| compound | space group | system | functional | remark | result |
|---|---|---|---|---|---|
| trigonal ZrTa2SiC4 | P3m1, trigonal | zirconium-site yttrium, substitution level 1/4 | SCAN+rVV10 | - | density of states within about 0.4 eV of the Fermi level 0.399 states/eV per atom |
| Ti2InN MAX phase | - | indium-site palladium, substitution level 1/8 | r2SCAN+D3(BJ) | - | density of states within about 0.4 eV of the Fermi level 0.479 states/eV per atom |
| tetragonal Sr2SnSb2 | P4/mbm, tetragonal | neutral interstitial hydrogen atom, 30-atom supercell | LDA | - | density of states within about 0.4 eV of the Fermi level 0.494 states/eV per atom |
| monoclinic ZrCu7Al5 | C2, monoclinic | - | optB86b-vdW | - | density of states within about 0.4 eV of the Fermi level 0.294 states/eV per atom |
| NdIrSi3 | I4mm | neutral Nd vacancy, 25-atom cell | SOGGA | - | density of states within about 0.4 eV of the Fermi level 1.198 states/eV per atom; spin polarisation near the Fermi level 70.66 %; net spin moment of the cell 12.98 μB; largest spin moment on one atom 2.956 μB |
| tetragonal Co2Pt | I4/mmm, tetragonal | neutral cobalt-site vacancy, 27-atom supercell | HSE06 | doubtful: the cells may be in different spin or electronic states, so their differences needn't come from the stated change | density of states within about 0.4 eV of the Fermi level 0.326 states/eV per atom; spin polarisation near the Fermi level -24.17 %; net spin moment of the cell 38.92 μB; largest spin moment on one atom 2.307 μB |
| monoclinic ordered Sn0.125Si0.875 | P2_1/m, monoclinic | - | PBEsol | - | density of states within about 0.4 eV of the Fermi level 0.144 states/eV per atom |
| ZrTi6Sb6 | P6/mmm | Hf substituting for Ti, 1 in 12 | BEEF-vdW | - | density of states within about 0.4 eV of the Fermi level 0.624 states/eV per atom |